Simulation summary

r2SCAN-D4//ωB97X-D3(BJ) predicts that gas-phase Cu(Me-amd) + O -> Cu(CH3NC(CH3)NCH2) + OH (Me-amd: N,N'-dimethylacetamidinate) (remark: the same calculation in ωB97M-V missed its lab check on activation energies; the saddle lies below the separated products) has a ΔH‡(298 K) relative to separated reactants on the triplet surface of -251.4 kJ/mol.